formula  case  method  energy of zero-point vibrations [eV]
gaseous Si(NMe2)(OMe)3  name: (dimethylamino)trimethoxysilane  ωB97X-D3(BJ)  5.799